r2SCAN+rVV10 predicts that In3 cluster on Ta(110) (lowest-energy structure lying parallel to the surface) has a shortest In-In bond length in the cluster of 2.98 Å, a shortest interatomic distance to Ta in the surface of 2.90 Å, a net atomic charge summed over the cluster, Bader method of -0.48 e, a sum of the Hirshfeld spin moments of the cluster atoms of 0.0 μ_B and a cluster–substrate binding energy excluding the relaxation of the detached cluster (positive = bound) of 6.94 eV.

DFT-PBEsol predicts that an adsorbed indium cluster of 3 atoms on the clean Ti-terminated TiN(111) surface (lowest-energy structure lying parallel to the surface) (remark: the slab's magnetism may be an artefact) has a shortest In-In bond length in the cluster of 3.03 Å, a shortest interatomic distance to Ti in the surface of 2.86 Å, a net atomic charge summed over the cluster, Bader method of -1.29 e, a sum of the Hirshfeld spin moments of the cluster atoms of 0.0 μ_B and a cluster–substrate binding energy excluding the relaxation of the detached cluster (positive = bound) of 7.36 eV.

r2SCAN+rVV10 predicts that a 2-atom In cluster on Ru(0001), with a full layer of H in fcc hollows (lowest-energy structure lying parallel to the surface) has a shortest In-In bond length in the cluster of 3.26 Å, a shortest interatomic distance to H in the surface of 2.27 Å, a net atomic charge summed over the cluster, Bader method of 0.95 e, a sum of the Hirshfeld spin moments of the cluster atoms of 0.0 μ_B and a cluster–substrate binding energy excluding the relaxation of the detached cluster (positive = bound) of 3.80 eV.

r2SCAN+rVV10 gives a 3-atom In cluster on W(110) (lowest flat-lying form) a shortest In-In bond length in the cluster of 3.02 Å, a shortest interatomic distance to W in the surface of 2.79 Å, a net atomic charge summed over the cluster, Bader method of 0.13 e, a sum of the Hirshfeld spin moments of the cluster atoms of 0.0 μ_B and a cluster–substrate binding energy excluding the relaxation of the detached cluster (positive = bound) of 7.41 eV.

r2SCAN+rVV10 gives a 3-atom In cluster on α-cristobalite SiO2(101) with 4.9 single silanols per nm² (lowest heaped or upright form) a shortest In-In bond length in the cluster of 2.85 Å, a shortest interatomic distance to O in the surface of 2.58 Å, a net atomic charge summed over the cluster, Bader method of 0.16 e, a sum of the Hirshfeld spin moments of the cluster atoms of 0.9 μ_B and a cluster–substrate binding energy excluding the relaxation of the detached cluster (positive = bound) of 0.66 eV.

r2SCAN+rVV10 predicts that In3 cluster on Mo(110) (lowest-energy structure lying parallel to the surface) has a shortest In-In bond length in the cluster of 3.02 Å, a shortest interatomic distance to Mo in the surface of 2.78 Å, a net atomic charge summed over the cluster, Bader method of -0.07 e, a sum of the Hirshfeld spin moments of the cluster atoms of 0.0 μ_B and a cluster–substrate binding energy excluding the relaxation of the detached cluster (positive = bound) of 7.41 eV.

r2SCAN+rVV10 gives a cluster of 6 In atoms on the bare monoclinic HfO₂(1̄11) surface (lowest-energy structure lying parallel to the surface) (remark: the flat form isn't level) a shortest In-In bond length in the cluster of 2.87 Å, a shortest interatomic distance to O in the surface of 2.31 Å, a net atomic charge summed over the cluster, Bader method of 0.81 e, a sum of the Hirshfeld spin moments of the cluster atoms of 0.0 μ_B and a cluster–substrate binding energy excluding the relaxation of the detached cluster (positive = bound) of 4.98 eV.

r2SCAN+rVV10 predicts that In_4 cluster supported on a WSe₂ monolayer (lowest-energy structure lying parallel to the surface) has a shortest In-In bond length in the cluster of 2.96 Å, a shortest interatomic distance to Se in the surface of 2.91 Å, a net atomic charge summed over the cluster, Bader method of 0.46 e, a sum of the Hirshfeld spin moments of the cluster atoms of 0.0 μ_B and a cluster–substrate binding energy excluding the relaxation of the detached cluster (positive = bound) of 1.65 eV.

DFT-PBEsol gives In_5/W₂N(001), tetragonal β-Mo₂N prototype, unterminated (lowest-energy structure lying parallel to the surface) (remark: the surface is metastable, as it has a lower form) a shortest In-In bond length in the cluster of 3.10 Å, a shortest interatomic distance to N in the surface of 2.72 Å, a net atomic charge summed over the cluster, Bader method of 0.08 e, a sum of the Hirshfeld spin moments of the cluster atoms of 0.0 μ_B and a cluster–substrate binding energy excluding the relaxation of the detached cluster (positive = bound) of 11.18 eV.

r2SCAN+rVV10 predicts that In_6 on monolayer h-BN (lowest-energy structure lying parallel to the surface) has a shortest In-In bond length in the cluster of 2.84 Å, a shortest interatomic distance to N in the surface of 3.49 Å, a net atomic charge summed over the cluster, Bader method of 0.15 e, a sum of the Hirshfeld spin moments of the cluster atoms of 0.0 μ_B and a cluster–substrate binding energy excluding the relaxation of the detached cluster (positive = bound) of 0.98 eV.

r2SCAN+rVV10 predicts that In4 cluster on Al(111) (lowest-energy structure lying parallel to the surface) has a shortest In-In bond length in the cluster of 3.07 Å, a shortest interatomic distance to Al in the surface of 2.88 Å, a sum of the Hirshfeld spin moments of the cluster atoms of 0.0 μ_B and a cluster–substrate binding energy excluding the relaxation of the detached cluster (positive = bound) of 5.53 eV.

r2SCAN+rVV10 gives a cluster of 3 In atoms on the bare AlN(101̄0) surface (lowest-energy structure lying parallel to the surface) a shortest In-In bond length in the cluster of 2.89 Å, a shortest interatomic distance to N in the surface of 2.28 Å, a net atomic charge summed over the cluster, Bader method of 0.34 e, a sum of the Hirshfeld spin moments of the cluster atoms of 0.5 μ_B and a cluster–substrate binding energy excluding the relaxation of the detached cluster (positive = bound) of 4.66 eV.